Computed values

Q: What does optPBE-vdW give for Sn substituting for Ti in a sheet of TiZrTaSe6 (1 in 4) (remark: doubtful: it includes the strain energy of another functional's geometry)?
A: The substitution energy E_sub is 2.69 eV.

Task: estimate the MS2 result for TiNiCo2Al10 (I4/mmm) (remark: doubtful: it includes the strain energy of another functional's geometry).
Answer: TiCoAl5–NiCoAl5 mixing energy (P4/mmm endmembers as reference) 20.93 meV/atom

Task: estimate the r2SCAN+rVV10 result for MgZr4Rh5 (P4/mmm).
Answer: DOS within ~0.2 eV of E_F 0.783 states/eV per atom

Q: What does r²SCAN give for Nb10LiGa7 (Cm) (close dopant pair)?
A: The shortest Li–Li distance is 3.202 angstrom.

Task: estimate the HSE result for cobalt replacing boron (Co(B)) in wurtzite boron phosphide (sublattice concentration 1/24).
Answer: substitution energy E_sub 2.99 eV

Task: estimate the GGA-PBEsol result for a (001) slab of barium tungstate (P21/m) (slab thickness = 14.6 Å).
Answer: ionization energy 6.52 eV

Q: What does r²SCAN give for sulfur replacing bromine (S(Br)) (6-fold site) in CsLi2BaBr5 (P4/mmm) (sublattice concentration 1/20)?
A: The substitution energy E_sub is 3.08 eV.

Task: estimate the PBEsol+DMFT result for Cr4PtRh11 (I4/mmm).
Answer: largest long-lived d-shell local moment in the paramagnetic state 2.023 Bohr magnetons and largest instantaneous d-shell magnetic moment 2.834 Bohr magnetons

Task: estimate the GGA-PBEsol result for a (11-20) slab of CoNiCu2 (R3m) (slab thickness = 5.0 Å).
Answer: nearest-neighbor distance averaged over all atoms 2.375 angstrom, film thickness measured between the outermost atomic centers 3.644 angstrom and minimum distance between any two atoms 2.322 angstrom

Task: estimate the r2SCAN+D3(BJ) result for Ti5Zn4Ga (P4/mmm).
Answer: theoretical bandgap energy 0.00 eV

Task: estimate the r2SCAN+rVV10 result for barium replacing cesium (Ba(Cs)) in Cs2NaFeBr6 (I4/mmm) (sublattice concentration 1/6) (remark: not the ground state).
Answer: substitution energy E_sub -2.27 eV

Task: estimate the GGA-PBEsol result for a (100) slab of Na2CdGeO4 (I-4) (slab thickness = 7.7 Å).
Answer: ionization energy 6.13 eV

Task: estimate the GGA-PBEsol result for the (001) surface of NiTi (Pnma) (10.1 Å film).
Answer: DOS within ~0.2 eV of E_F 1.121 states/eV per atom

Q: What does HSE give for a (110) slab of CoNi2Cu2Al5 (P4mm) (slab thickness = 8.2 Å)?
A: The theoretical bandgap energy is 0.00 eV.

Q: What does r2SCAN+SOC give for Ta3W2Mo (Cmmm)?
A: The E_form is -0.13 eV atom⁻¹.

Task: estimate the r²SCAN result for Ba2CaLaTe4 (P2/m).
Answer: θ_D from elastic constants 201.3 K

Q: What does PET-MAD-S 1.6 (machine-learned potential) give for Sr8AsP5 (I-4)?
A: The Hill shear modulus is 22.86 GPa, the Hill Young's modulus E_H is 58.40 GPa, the single-crystal elastic constant C11 is 90.11 GPa, the single-crystal elastic constant C12 is 20.14 GPa, the single-crystal elastic constant C13 is 19.96 GPa and the single-crystal elastic constant C33 is 93.43 GPa.

Q: What does GGA-PBEsol give for cobalt replacing nickel (Co(Ni)) (site 1 of 2) in MgNi2IrO6 (R3) (sublattice concentration 1/8)?
A: The DOS within ~0.4 eV of E_F is 0.582 states/eV per atom, the spin polarisation of the electronic states near the Fermi level is 21.43 %, the M_tot per cell is 3.006 Bohr magnetons and the largest on-site spin moment is 0.663 Bohr magnetons.

Q: What does HSE give for CrCo2 (P21/m)?
A: The theoretical bandgap energy is 0.00 eV.

Q: What does HSE give for hafnium replacing zirconium (Hf(Zr)) (site 4 of 4) in Zr4VCN4 (Cm) (sublattice concentration 1/12)?
A: The substitution energy E_sub is 0.15 eV.

Q: What does r²SCAN give for a neutral In vacancy (next to 6 As) in In6As5Sb (P-1) (24-atom cell, from the pure elements) (remark: doubtful: it includes the strain energy of another functional's geometry)?
A: The ΔE_f is 1.85 eV.

Q: What does GGA-PBEsol give for a (0001) slab of Au2Sb (P63/mmc) (slab thickness = 17.1 Å)?
A: The workfunction is 4.75 eV.

Q: What does r2SCAN+SOC give for the (11-20) surface of TaMo3C2N2 (P-6m2) (4.3 Å film)?
A: The DOS within ~0.2 eV of E_F is 0.608 states/eV per atom.

Q: What does BEEF-vdW give for platinum replacing germanium (Pt(Ge)) in orthorhombic copper germanium selenide (sublattice concentration 1/5)?
A: The DOS within ~0.4 eV of E_F is 0.298 states/eV per atom.